Formula, Symmetry, Case, Method, Remark, Result
diffusion of the pair of substitutional P and a vacancy on Rh sites along the Σ3 (112)[1-10] symmetric tilt grain boundary in CsCl-type RhAl, -, -, GGA-PBEsol, not checked against measurements, E_segr vs the same defect in bulk RhAl (<0 = bound) -1.64 eV
cassiterite (stannic oxide), -, "pair made of tin-site aluminum and tin-site aluminum (AlSn–AlSn), charge -1, spin 1/2, about Cs symmetry, nucleus: Al with 6 O at 1.87 to 2.16 Å, part of the defect, 2.16 Å from the atom with the most spin", HSE, the isotropic part lacks core polarization, isotropic ²⁷Al HFCC -10.9 MHz; ²⁷Al anisotropic hyperfine constant b (A∥ = a + 2b) 0.89 MHz
O vacancy near the interface of SiO2 on a Si0.75Ge0.25(001) layer strained to the Si lattice, -, "0.4 Å into the amorphous SiO2 from interface 1, at a site bonded to 2 Si", r²SCAN, one site in one model; the same calculation in HSE06 missed its lab check, effective Hubbard correlation energy U of the defect at charge +1 -2.60 eV
4H-carborundum, -, "pair made of carbon-site boron and silicon-site beryllium (BC–BeSi), 4H polytype, charge 0, spin 1/2, on the hexagonal site of Si and the quasi-cubic site of C, about Cs symmetry, nucleus: C with 1 Be at 1.82 Å and 3 Si at 1.86 to 1.88 Å, 3.19 Å from the atom with the most spin, mean of 2 alike", r²SCAN on HSE06 geometries, this charge is never the stable one; probably depends on the cell's size; in a test radical the isotropic part was over 25% off the all-electron value, ¹³C isotropic hyperfine parameter a_iso 12.0 MHz; axial component b of the carbon-13 hyperfine tensor (A∥ = a + 2b) 7.13 MHz
amorphous SiO2 (4.1 F nm⁻²), -, "ligand transfer F* + SiHCl(CH3)2 → H* + SiFCl(CH3)2, which hands H to a top Si atom (originally bonded to 3 O and 1 F), 1.45 nm² cell", ωB97M-V//r²SCAN+rVV10 with a CCSD(T) cluster correction, "r2SCAN+rVV10 missed its lab check on barriers; one patch of a glass that a learned potential made; the surface is metastable, as it has a lower form", "intrinsic activation energy (relative to the adsorbed reactant) 2.06 eV; TS energy relative to separated reactants 1.57 eV; reverse reaction barrier with the products still adsorbed 1.99 eV; highest overall barrier between any state and a later state, with the desorption step counted 2.06 eV"
reaction Ru(C2H5)Cp(CO)2* → Ru(C2H5)Cp(CO)* + CO* on Ru(0001) precovered with 7.5 NH per nm², -, 1.59 nm² cell, rev-vdW-DF2, this method missed its lab check on clean surfaces' barriers; the layer has a lower arrangement that the search missed, "forward barrier Ea,fwd, referenced to the adsorbed reactant 0.14 eV; saddle-point energy with respect to the gaseous reactant -1.85 eV; transition-state destabilisation relative to the clean surface, both energies referenced to the gas (positive = less stable) 0.83 eV"
sublimation of 2 mol of solid HgI2 to 1 mol of gaseous Hg2I4, -, "layered structure, space group P42/nmc, 2 formula units per primitive cell", rev-vdW-DF2, "this method missed its lab check on differences between like compounds; probably too high, as the crystal has no thermal expansion or disorder; the volume may be wrong, to judge by measurements", Δ_subS at 298 K and 1 bar 215 J/(mol K)
the reaction dmbd* → CH3C(CH)C(CH2)CH3* + H* on Al/Ru-terminated RuAl(110), -, "dmbd: 2,3-dimethylbutadiene", r²SCAN+rVV10//rev-vdW-DF2, the same calculation in rev-vdW-DF2 missed its lab check; the slab's lower magnetic state isn't used, "forward barrier Ea,fwd, referenced to the adsorbed reactant 0.27 eV; saddle-point energy with respect to the gaseous reactant -2.18 eV"
o-hafnium dioxide, Pca2_1, "pair made of hafnium-site scandium and hafnium-site zirconium (ScHf–ZrHf), charge 0, spin 1/2, about C1 symmetry, nucleus: Sc with 7 O at 2.11 to 2.30 Å, part of the defect, 2.16 Å from the atom with the most spin", r²SCAN on HSE06 geometries, not checked against measurements; the electron may be partly the host's own, e²qQ/h of ⁴⁵Sc 8.76 MHz
hydroxylated m-ZrO2(-111) (4.5 bridging OH nm⁻²), -, "reaction O-H* + SiH2(NEt2)2 → O-SiH2(NEt2)* + HNEt2 (first ligand exchange), 1.33 nm² cell", r²SCAN+rVV10, "this method missed its lab check on barriers; a higher saddle may lie on the way; the path ends above the lowest product, and the step's own rise may be far lower", "energetic span δE, max(Ej − Ei) with state j after state i, desorption included 1.31 eV"
amorphous Ga-Zn oxide (Ga:Zn = 1:2), -, "Zn atom (bonded to 4 O; 3.74 Å from the defect) at an O vacancy (charge 0; the missing O was bonded to 1 Ga and 2 Zn; nearest metals Ga at 1.5 Å, Zn at 1.5 Å, Zn at 2.1 Å, Ga at 3.2 Å and Zn at 3.4 Å)", LAK on r²SCAN geometries, such values missed their lab check; a learned potential made the glass, ⁶⁷Zn NQCC (C_Q) 29.3 MHz
germanium, -, "pair made of a silicon substitutional and a hydrogen interstitial defect (Si_{Ge}–H_{i}), at the measured lattice, charge 0, spin 1/2, about C3v symmetry, nucleus: Ge with 1 H at 1.74 Å and 3 Ge at 2.41 to 2.42 Å, with the most spin", PBEsol on HSE06 geometries, this charge is never the stable one; probably depends on the cell's size; the isotropic part lacks core polarization, isotropic hyperfine coupling A_iso of the ⁷³Ge nucleus -31.0 MHz; ⁷³Ge axial hyperfine parameter b (defined by A∥ = a + 2b) -4.24 MHz
α-Al2O3, R-3c, "Ca on Al's site next to interstitial H, charge +2, spin 1, about C1 symmetry, nucleus: O with 3 Al at 1.86 to 1.94 Å and 1 Ca at 2.15 Å, 2.15 Å from the atom with the most spin", HSE, -, ¹⁷O HFC principal value Aii (lowest in magnitude) 0.00 MHz; ¹⁷O HFC principal value Aii (second largest in magnitude) 0.23 MHz; ¹⁷O A-tensor eigenvalue of largest magnitude -98.3 MHz; core-polarisation term of the isotropic ¹⁷O HFCC 27.3 MHz
reaction Ir(MeCp)(chd)* → Ir(cyclo[CH2CHCHCHCHCH])(MeCp)* + H* on Ir(211) precovered with 7.7 O per nm², -, "1.82 nm² cell, chd: 1,3-cyclohexadiene", rev-vdW-DF2, "this method missed its lab check on clean surfaces' barriers; an adsorbate's ring lies on the surface, and has nearly left its metal; an adsorbed state may be short-lived; the barrier may be far too high, as the path may not begin at the reactant's lowest pose", "forward barrier Ea,fwd, referenced to the adsorbed reactant 1.14 eV"
a single Pd adatom on Rh(110), -, -, transition-state theory on PBEsol, "the same calculation in r2SCAN+rVV10 missed its lab check on barriers; the prefactor is assumed, and may be tenfold off", exchange rate per path with a surface atom at 25 °C 9e-07 s⁻¹; exchange rate per path with a surface atom at 100 °C 0.0043 s⁻¹; exchange rate per path with a surface atom at 250 °C 68 s⁻¹; exchange rate per path with a surface atom at 400 °C 14000 s⁻¹
bare Si(001)-2×1, -, "band of the antisymmetric Si-Cl stretch of Cl bonded to Si (2 modes per cell) at the reacting site after the step SiHCl3(g) → SiCl3* + H* (at the two atoms of one dimer (bare Ge and bare Ge)), 2.4 nm² cell", rev-vdW-DF2, the product may have lower forms, mean internuclear distance r of the bonds taking part in the stretch 2.066 Å